Computed values

monoclinic ZrO2 (P21/c), Tc on Zr's site, net spin 3 μB at charge 0 and 2 μB at charge -1 by DD-r²SCAN (remark: the host also self-traps holes; such values missed their lab check) => vertical PL energy, valence band hole captured by the defect at q = -1 3.49 eV, vertical photoionisation energy for hole release from charge state 0 5.20 eV